DFT results

With DFT (PBEsol), we obtain for Zr2NiAu (P4mm) an intrinsic resistivity at 300 K of 18.7 μΩ cm.

Calculations on AlGaRu$_{2}$ (P4/mmm) with DFT (r2SCAN) yield an intrinsic resistivity at 300 K of 8.7 μΩ cm.

With DFT (r2SCAN), we obtain for MoW$_{2}$Nb (Fm$\bar{3}$m) an intrinsic resistivity at 300 K of 5.1 μΩ cm.

Calculations on Sr2MgIn3 (Cm) with DFT (r2SCAN) yield an intrinsic resistivity at 300 K of 38.6 μΩ cm.